First-principles data

According to rev-vdW-DF2, the SiBr$_3$ adsorbate on a Si/Ti-terminated (131) slab of C54-type TiSi$_2$ (bulk axes a < b < c) (remark: some starts fell apart, so it may be short-lived) has a closest Br(ads)–Ti(surf) contact of 2.53 Å, a closest Si(ads)–Ti(surf) contact of 2.54 Å, a nearest-neighbor distance from adsorbate Si to surface Si of 2.83 Å and a r$_{max}$(Br–Si), adsorbate-internal bonds of 2.62 Å. According to rev-vdW-DF2, Br$_2$ on unpassivated TiN(100) (coverage 0.86 per nm², reacted: split into 2 × Br (on Ti), 1 Br-Br bond opened) has a shortest bond length between an Br atom of the adsorbate and an Ti atom of the surface of 2.51 Å.